Computed values

Q: What does r²SCAN+U give for VBO3 (P2_1/m)?
A: The incompressibility is 175 GPa.

Q: What does DFT-r2SCAN give for PdAu2In3 (Cmmm)?
A: The volume per atom is 20.5 Å³ per atom.

Task: estimate the DFT-r2SCAN result for Sr3TeO6 (P2_1/c).
Answer: elastic stiffness constant C11 178 GPa, elastic stiffness constant C12 97.4 GPa, elastic stiffness constant C13 67.4 GPa, elastic stiffness constant C22 182 GPa, elastic stiffness constant C23 61.1 GPa and elastic stiffness constant C33 201 GPa

Q: What does r²SCAN+rVV10 give for BaSnAs (P4/nmm)?
A: The rigidity modulus is 11.3 GPa, the Young's modulus is 30.8 GPa, the ν is 0.36, the density is 5.43 g/cm^3, the incompressibility K is 36.5 GPa and the universal elastic anisotropy index is 23.